First-principles data

According to r²SCAN, neodymium hydroxychloride (Nd(OH)₂Cl) (P2₁/m) has a hole mass (along b) of 1.2 m_e, a hole mass (at 19° from the normal to the ab plane) of 1.9 m_e and a hole mass (at 19° from a) of 2.6 m_e. According to r2SCAN+rVV10, Ga₂AgLiTe₄ (I-4) has a hole mass (in the ab plane) of 0.63 m_e and a hole mass (along c) of 0.50 m_e. According to r2SCAN+rVV10, BPBr6 (Pnma) has a hole mass (along a) of 3.3 m_e, a hole mass (along b) of 16 m_e and a hole mass (along c) of 20 m_e. According to r2SCAN+rVV10, RhBa₈P₃Br₄ (R-3m) has a hole mass (in the ab plane) of 3.4 m_e and a hole mass (along c) of 5.1 m_e. According to r²SCAN, Ta₂NpN₅ (Cmcm) has a hole mass (along a) of 0.75 m_e, a hole mass (along c) of 2.1 m_e and a hole mass (along b) of 8.9 m_e. At the r²SCAN level, lithium hydroxide chloride (Li₂(OH)Cl) (Pnma) shows a hole mass (along b) of 2.2 m_e and a hole mass (along a) of 33 m_e. At the r2SCAN+rVV10 level, C₄H₁₂I₅N (C2/c) shows a hole mass (along b) of 1.7 m_e, a hole mass (at 8° from a) of 1.9 m_e and a hole mass (at 8° from the normal to the ab plane) of 12 m_e. At the r²SCAN level, Pu₂Ba₃LiO₉ (Cm) shows a hole mass (along c) of 7.5 m_e, a hole mass (along b) of 9.5 m_e and a hole mass (along a) of 48 m_e. At the r2SCAN+rVV10 level, C8H16N6NiO4 (P21/c) shows a hole mass (along b) of 24 m_e. According to r2SCAN+rVV10, Sr₅P₃F (P6₃/mcm) has a hole mass (in the ab plane) of 0.42 m_e and a hole mass (along c) of 0.14 m_e. According to r²SCAN, CaBO₃H (P2₁) has a hole mass (along b) of 1.0 m_e, a hole mass (at 7° from [10−1]) of 5.8 m_e and a hole mass (at 27° from [101]) of 9.1 m_e. According to r2SCAN+rVV10, Bi₂BaS₄ (P-6) has a hole mass (in the ab plane) of 4.3 m_e and a hole mass (along c) of 2.0 m_e. According to r2SCAN+U, Nb₄Fe₂BaO₁₄ (P-1) has a hole mass (at 6° from a) of 9.6 m_e, a hole mass (at 13° from c) of 12 m_e and a hole mass (at 9° from the normal to the ac plane) of 22 m_e. At the r²SCAN level, Zn₃Ba₂F₁₀ (C2/m) shows a hole mass (at 31° from the normal to the ab plane) of 6.6 m_e, a hole mass (at 12° from [10−1]) of 14 m_e and a hole mass (along b) of 16 m_e. According to r²SCAN, Li3PaSn2Se6 (C2/m) has a hole mass (at 7° from a) of 0.25 m_e, a hole mass (along b) of 0.70 m_e and a hole mass (at 7° from the normal to the ab plane) of 1.9 m_e. According to r²SCAN, ordered Rb₀.₅K₀.₅AuF₄ (I-4) has a hole mass (in the ab plane) of 22 m_e and a hole mass (along c) of 41 m_e.